Calculated properties

carborundum (SiC) (P3m1, no. 156), (11$\bar{2}$0) slab, 4.6 Å slab
functional: PET-OMat-S (machine-learned potential)
E$_{surf}$: 2.54 J m-2
experimental value: SiC (phase not stated): mean surface energy = 2.8 J/m² (ceramic)

(11$\bar{2}$0) ordered Cd$_{0.5}$Zn$_{0.5}$S surface (P3m1, no. 156), 4.0 Å slab
functional: LDA
remark: doubtful: it includes the strain energy of another functional's geometry
E$_{surf}$: 0.40 J m-2

VNbC2 (P-6m2), (11-20) surface, 4.5 Å film
functional: PBEsol
E$_{surf}$: 3.31 J m-2

(100) ordered Sc$_{0.6}$Al$_{0.4}$N surface (C2/m, no. 12), 17.6 Å slab
functional: PBEsol
E$_{surf}$: 3.09 J m-2

tantalum vanadium carbide TaVC$_2$ (P4/mmm, no. 123), (110) slab, 6.5 Å slab
functional: r2SCAN
remark: doubtful: it includes the strain energy of another functional's geometry
E$_{surf}$: 1.49 J m-2

W-Mo compound WMo$_2$ (Fmmm, no. 69), (010) slab, 4.4 Å slab
functional: r2SCAN
E$_{surf}$: 3.03 J m-2

copper (Cu), (001) slab, 3.6 Å slab
functional: PBEsol
remark: doubtful: it includes the strain energy of another functional's geometry
E$_{surf}$: 1.77 J m-2
experimental value: Cu (Fm-3m): mean surface energy = 1.65 J/m² (solid-vapor)

Ag3Sn (Pmmn), (100) surface, 9.6 Å film
functional: PET-OMAD-S (machine-learned potential)
E$_{surf}$: 0.77 J m-2

(11$\bar{2}$0) ordered Ga$_{0.2}$Al$_{0.8}$Sb surface (R3m, no. 160), 8.7 Å slab
functional: r2SCAN
remark: doubtful: it includes the strain energy of another functional's geometry
E$_{surf}$: 0.62 J m-2

(11$\bar{2}$0) 211 MAX phase Ti$_2$AlC surface, 6.1 Å slab
functional: PET-OMAD-S (machine-learned potential)
E$_{surf}$: 2.53 J m-2

Y2Al3SnSi (Cm), (010) surface, 8.2 Å film
functional: PBEsol
E$_{surf}$: 1.24 J m-2

(010) ordered ZnS$_{0.5}$Se$_{0.5}$ surface (Cm, no. 8), 3.9 Å slab
functional: PBEsol
E$_{surf}$: 0.37 J m-2

W-Mo compound W$_5$Mo$_2$ (C2/m, no. 12), (001) slab, 5.3 Å slab
functional: optB88-vdW
remark: doubtful: it includes the strain energy of another functional's geometry
E$_{surf}$: 3.62 J m-2

zabuyelite (dilithium carbonate), (001) slab, 8.7 Å slab
functional: PBE
E$_{surf}$: 0.17 J m-2

VNbO4 (P21/c), (010) surface, 9.4 Å film
functional: PBEsol
E$_{surf}$: 0.99 J m-2

Fe-Ni compound FeNi$_2$ (I4/mmm, no. 139), (001) slab, 15.9 Å slab
functional: PBE
E$_{surf}$: 2.11 J m-2